First-principles data

r2SCAN meta-GGA predicts that Heusler Co2MnSb (elements: metals) has an energy of the cheapest swap of two unlike atoms of 1.80 eV.
r²SCAN+rVV10 predicts that BaHgTe2 [I4/mcm, tetragonal] (elements: metals) has an energy of the cheapest swap of two unlike atoms of 1.79 eV.
r2SCAN meta-GGA gives Co3NiGa2 [P4/mmm] (elements: metals) an energy of the cheapest swap of two unlike atoms of -0.19 eV.
r2SCAN meta-GGA gives Mn5Ga [Cmmm, orthorhombic] an energy of the cheapest swap of two unlike atoms of 0.47 eV.
r2SCAN meta-GGA gives Ag3Mg2AsO6 [P3112] an energy of the cheapest swap of two unlike atoms of 2.53 eV.
r2SCAN meta-GGA gives Fe3As [Pm-3n, cubic] (elements: metals) an energy of the cheapest swap of two unlike atoms of 0.96 eV.
r2SCAN meta-GGA gives ErPt2Al3 [P6/mmm, hexagonal] (elements: metals) an energy of the cheapest swap of two unlike atoms of 1.99 eV.
r2SCAN meta-GGA predicts that Co2TaSi [Fm-3m] (elements: metals) has an energy of the cheapest swap of two unlike atoms of 0.58 eV.
r2SCAN meta-GGA predicts that Li3LaAs2 [Pmn2_1, orthorhombic] has an energy of the cheapest swap of two unlike atoms of 0.19 eV.
r2SCAN meta-GGA gives La3Cu3Sn2Se2 [I2_13, cubic] (elements: metals) an energy of the cheapest swap of two unlike atoms of 3.22 eV.
DFT (PBEsol) predicts that BaGe2 [Pnma, orthorhombic] (elements: metals) (remark: another defect is cheaper) has an energy of the cheapest swap of two unlike atoms of 2.51 eV.
HSE06 hybrid DFT gives LaWN3 [C2/c, monoclinic] an energy of the cheapest swap of two unlike atoms of 3.96 eV.